Computed values

| Formula | System | Method | Remark | Thermodynamic threshold (T = 0 K) [eV] |
|---|---|---|---|---|
| gas-phase dissociative electron attachment e⁻ + SnCl4(NCMe) → SnCl3(NCMe) + Cl⁻ | NCMe: acetonitrile | PBE0-D3(BJ)//ωB97X-D3(BJ) | not checked against measurements | -0.15 |
| the gas-phase dissociative electron attachment e⁻ + Sn(NEtMe)2 → Sn(NEtMe)⁻ + NEtMe | - | r2SCAN-D4//ωB97X-D3(BJ) | not checked against measurements | 1.57 |
| the gas-phase ion-pair formation e⁻ + TiF2Cl2 → TiFCl2⁺ + F⁻ + e⁻ | - | PBE0-D3(BJ)//ωB97X-D3(BJ) | not checked against measurements | 11.28 |
| the gas-phase dissociative ionization e⁻ + AlCl(NHtBu) → Al(NHtBu) + Cl⁺ + 2 e⁻ | - | r2SCAN-D4//ωB97X-D3(BJ) | not checked against measurements | 16.69 |
| gas-phase dissociative ionization e⁻ + GaCl2(NEt2) → GaCl(NEt2) + Cl⁺ + 2 e⁻ | - | PBE0-D3(BJ)//ωB97X-D3(BJ) | not checked against measurements | 17.25 |
| the gas-phase dissociative electron attachment e⁻ + GaMe2(OiPr) → GaMe(OiPr) + CH3⁻ | - | CCSD(T)//ωB97X-D3(BJ) | not checked against measurements | 3.20 |
| gas-phase ion-pair formation e⁻ + RuCpMe(CO) → RuMe(CO)⁺ + Cp⁻ + e⁻ | - | B2GP-PLYP-D3(BJ)//ωB97X-D3(BJ) | not checked against measurements | 9.83 |
| gas-phase dissociative ionization e⁻ + SnCl2(NMe2) → SnCl(NMe2)⁺ + Cl + 2 e⁻ | - | B2GP-PLYP-D3(BJ)//ωB97X-D3(BJ) | not checked against measurements; a structure keeps a stray imaginary mode | 10.00 |
| the gas-phase dissociative electron attachment e⁻ + SnMe3(iPr) → SnMe2(iPr)⁻ + CH3 | - | B2GP-PLYP-D3(BJ)//ωB97X-D3(BJ) | not checked against measurements | 1.27 |
| the gas-phase dissociative ionization e⁻ + BH(NEt2) → BH + NEt2⁺ (rearranged) + 2 e⁻ | - | PBE0-D3(BJ)//ωB97X-D3(BJ) | not checked against measurements | 10.00 |
| Cl⁻ production by DEA to gas-phase FeCl(CO)2 with Fe(CO)2 as the neutral fragment | - | ωB97M-V//ωB97X-D3(BJ) | not checked against measurements; the double hybrid and the other functionals disagree; a ground state's spin is unsure | 0.70 |
| gas-phase dissociative electron attachment e⁻ + nPrNH2 → CH3CH2CHNH2⁻ + H | parent molecule: propylamine | B2GP-PLYP-D3(BJ)//ωB97X-D3(BJ) | not checked against measurements | 4.17 |
| the gas-phase dissociative ionization e⁻ + ZrCl(OMe)3 → ZrCl(OMe)2⁺ + OCH3 + 2 e⁻ | - | PBE0-D3(BJ)//ωB97X-D3(BJ) | not checked against measurements | 11.15 |
| gas-phase ion-pair formation e⁻ + BCl2(dmp) → BCl2⁻ + dmp⁺ (rearranged) + e⁻ | dmp: 3-dimethylaminopropyl | B2GP-PLYP-D3(BJ)//ωB97X-D3(BJ) | not checked against measurements | 9.03 |
| RhOCl + Cl⁺ + 2e⁻ channel in the electron ionization of gas-phase RhOCl2 | - | r2SCAN-D4//ωB97X-D3(BJ) | not checked against measurements | 16.24 |
| O2⁺ + CH3 + 2e⁻ channel in electron ionization of gas-phase CH3OO | parent molecule: methylperoxyl radical | CCSD(T)//ωB97X-D3(BJ) | not checked against measurements | 13.32 |
| dissociative electron attachment to gas-phase AsH2(SiH3) forming SiH3⁻ and AsH2 | - | PBE0-D3(BJ)//ωB97X-D3(BJ) | not checked against measurements | 1.41 |
| gas-phase dissociative electron attachment e⁻ + NEt → C2H5⁻ + N | parent molecule: ethylnitrene | PBE0-D3(BJ)//ωB97X-D3(BJ) | not checked against measurements | 3.64 |
| gas-phase ion-pair formation e⁻ + GaMeI → GaMe⁺ + I⁻ + e⁻ | - | PBE0-D3(BJ)//ωB97X-D3(BJ) | not checked against measurements | 6.62 |
| gas-phase dissociative ionization e⁻ + NbMe → Nb⁺ + CH3 + 2 e⁻ | - | PBE0-D3(BJ)//ωB97X-D3(BJ) | not checked against measurements; an atom's spin-orbit lowering may be too small | 9.35 |
| reaction CoCl(NH2)(g) + e⁻ → Co(NH2)⁺(g) + Cl⁻(g) + e⁻ | - | PBE0-D3(BJ)//ωB97X-D3(BJ) | not checked against measurements | 8.21 |
| gas-phase dissociative ionization e⁻ + iPr-amd → (CH3)2CHNC(CH3)N⁺ (rearranged) + iPr + 2 e⁻ | parent molecule: the neutral radical of the N,N'-diisopropylacetamidinato ligand | PBE0-D3(BJ)//ωB97X-D3(BJ) | not checked against measurements | 8.62 |
| H2O⁺ + InH + 2e⁻ fragmentation channel of gas-phase InH(OH2) under electron impact | - | CCSD(T)//ωB97X-D3(BJ) | not checked against measurements | 12.78 |
| gas-phase dissociative ionization e⁻ + Mo(EtCp)H2 → Mo(EtCp)H + H⁺ + 2 e⁻ | - | B2GP-PLYP-D3(BJ)//ωB97X-D3(BJ) | not checked against measurements; a ground state's spin is unsure | 16.25 |
| the gas-phase dissociative electron attachment e⁻ + WF5(OEt) → WF5 + OEt⁻ | - | r2SCAN-D4//ωB97X-D3(BJ) | not checked against measurements | 2.59 |
| SiFClBr + F⁺ + 2e⁻ channel in the electron ionization of gas-phase SiF2ClBr | - | PBE0-D3(BJ)//ωB97X-D3(BJ) | not checked against measurements | 23.84 |
| NH2⁻ formation from gaseous GaF(NH2) by electron-induced ion-pair dissociation, leaving GaF⁺ | - | PBE0-D3(BJ)//ωB97X-D3(BJ) | not checked against measurements | 11.16 |
| TeF3⁻ + F dissociation channel of electron attachment to an isolated TeF4 molecule | - | B2GP-PLYP-D3(BJ)//ωB97X-D3(BJ) | not checked against measurements | 1.32 |
| gas-phase dissociative ionization e⁻ + Al(tBu)2 → Al(tBu)⁺ + tBu + 2 e⁻ | - | CCSD(T)//ωB97X-D3(BJ) | not checked against measurements | 8.48 |
| InHF + H⁺ + 2e⁻ channel in the electron ionization of gas-phase InH2F | - | r2SCAN-D4//ωB97X-D3(BJ) | not checked against measurements | 16.40 |
| dissociative ionization of gaseous NO by electron impact to give N + O⁺ + 2 e⁻ | - | CCSD(T)//ωB97X-D3(BJ) | not checked against measurements | 19.85 |
| gas-phase dissociative electron attachment e⁻ + CrMe2 → CrMe + CH3⁻ | - | PBE0-D3(BJ)//ωB97X-D3(BJ) | not checked against measurements | 2.01 |